Computed values

reaction H2O* + I* → HI* + OH* on the Ru(0001) surface / harmonic transition-state theory on rev-vdW-DF2 (remark: this method missed its lab check on barriers) / log10 of the forward rate constant in s⁻¹ (200 °C, per site at unit coverages) -6.0 / log10 of the forward rate constant in s⁻¹ (300 °C, per site at unit coverages) -2.9 / log10 of the forward rate constant in s⁻¹ (400 °C, per site at unit coverages) -0.7 / log10 of the backward rate constant in s⁻¹ (300 °C, per site at unit coverages) 12.7